- PbK₄Ge₃ (space group P-43n, no. 218): HSE06 calculated smallest direct band-gap energy Eg,dir 1.38 eV